First-principles data

At the r2SCAN+rVV10 with HSE06 band edges level, a film of MnAl(001) on MgMoN2(10-12) (remark: this method failed a lab check: a barrier's change between two metals on one substrate) shows an electron Schottky barrier of 1.12 eV and a hole Schottky barrier of 0.157 eV.
At the r2SCAN+rVV10 with HSE06 band edges level, a film of Hf(0001) on trigonal La2O3(0001) (remark: this method failed a lab check: a barrier's change between two metals on one substrate) shows an electron Schottky barrier of 1.01 eV and a hole Schottky barrier of 4.26 eV.
At the r2SCAN+rVV10 with HSE06 band edges level, a film of Nb(110) on LaVO4(010) (remark: this method failed a lab check: a barrier's change between two metals on one substrate) shows an electron Schottky barrier of 0.639 eV and a hole Schottky barrier of 4.48 eV.
According to r2SCAN+rVV10 with HSE06 band edges, monolayer ZrS2 on a Pd(110) electrode (remark: this method failed a lab check: a barrier's change between two contacts, against spectra) has an electron Schottky barrier of 0.606 eV and a hole Schottky barrier of 1.38 eV.
According to r2SCAN+rVV10 with HSE06 band edges, Ga(010) on top of NaF(001) has an electron Schottky barrier of 4.43 eV.
According to r2SCAN+rVV10 with HSE06 band edges, a film of Ir(110) on Cu2SiSe3(010) (remark: this method failed a lab check: a barrier's change between two metals on one substrate) has an electron Schottky barrier of 0.656 eV and a hole Schottky barrier of 0.757 eV.
At the r2SCAN+rVV10 with HSE06 band edges level, a film of NiSb(10-11) on RbNdO2(10-14) (remark: this method failed a lab check: a barrier's change between two metals on one substrate; 4f levels left out) shows an electron Schottky barrier of 2.11 eV and a hole Schottky barrier of 2.68 eV.
At the r2SCAN+rVV10 with HSE06 band edges level, a film of RuAl(100) on Ba2SnO4(001) (remark: this method failed a lab check: a barrier's change between two metals on one substrate) shows an electron Schottky barrier of 1.11 eV and a hole Schottky barrier of 3.31 eV.